Calculated properties

DD-RSH-CAM run on MgZn3Se4 (P-43m), interstitial Au, an ordered alloy finished: Au–Se nearest-neighbour bond length for charge +1 = 2.38 angstrom, Au–Se nearest-neighbour bond length for charge 0 = 2.74 angstrom, Au–Zn nearest-neighbour bond length for charge -1 = 2.70 angstrom
HSE06 run on ordered Mg₀.₅Zn₀.₅Se (P4̄m2), gold-for-zinc substitution, chemically ordered alloy finished: Au–Se nearest-neighbour bond length for charge +1 = 2.51 angstrom, distance of the Au atom from the lattice site, charge +1 = 0.17 angstrom, Au–Se nearest-neighbour bond length for charge -1 = 2.50 angstrom, distance of the Au atom from the lattice site, charge -1 = 0.48 angstrom
r²SCAN+rVV10 run on arsenic(III) selenide (C2/m), gold-for-arsenic substitution, 4i site, CN = 3 (Se), mean d = 2.47 Å finished: Au–Se nearest-neighbour bond length for charge +2 = 2.54 angstrom, distance of the Au atom from the lattice site, charge +2 = 0.55 angstrom, Au–Se nearest-neighbour bond length for charge 0 = 2.57 angstrom, distance of the Au atom from the lattice site, charge 0 = 0.62 angstrom, Au–Se nearest-neighbour bond length for charge -2 = 2.44 angstrom, distance of the Au atom from the lattice site, charge -2 = 1.07 angstrom